formula & space group & case & theory & electron affinity χ [eV] \\
\hline
stillwellite-type calcium borophosphate(10$\bar{1}$0) slab & - & terminated by O (out of CaO), with O, P, Ca (out of CaO) and O beneath, from the bulk band edges & hybrid DFT (HSE06) & 0.75 \\
orthorhombic Y$_2$Se$_2$S(010) slab & Immm, #71 & Y$_2$Se$_2$S-terminated, with Y$_2$Se$_2$S beneath, from the bulk band edges & hybrid DFT (HSE06) & 3.94 \\
monoclinic Fe(TeO$_3$)F(001) slab & P2$_1$/c, #14 & F-terminated, with FeO beneath, from the bulk band edges & hybrid DFT (HSE06) & 5.55 \\
cubic ordered In$_{0.875}$Al$_{0.125}$P(100) slab & F$\bar{4}$3m, #216 & terminated by half a plane of In, with 4 P beneath, from the bulk band edges & r2SCAN+rVV10 & 3.61 \\
olivine-type Ca$_2$GeS$_4$(010) slab & - & terminated by half a plane of Ca, with S beneath, from the bulk band edges & hybrid DFT (HSE06) & 2.67 \\
rhombohedral BCAO(01$\bar{1}$5) slab & R$\bar{3}$, #148 & O-terminated, with O beneath, from the bulk band edges & r2SCAN+U & 4.05 \\
orthorhombic ordered Hg$_{0.5}$Cd$_{0.5}$S(010) slab & Pmn2$_1$, #31 & terminated by half a plane of HgS, with HgS beneath, from the bulk band edges & r2SCAN+rVV10 & 5.34 \\
monoclinic ZnBeSe$_2$(30$\bar{1}$) slab & Cm, #8 & Zn$_2$Be$_2$Se$_3$-terminated, with Se beneath, from the bulk band edges & DFT (r2SCAN) & 3.00 \\